Simulation summary

hexagonal AgIrS2 (P63/mmc); r2SCAN shifted to the HSE06 gap; calculated onset above band gap 0.30 eV; onset of direct absorption at 10 per μm 2.34 eV; direct absorption at 589 nm 0.00 per μm; efficiency of an ideal solar cell 0.5 μm thick by direct absorption 16.5 %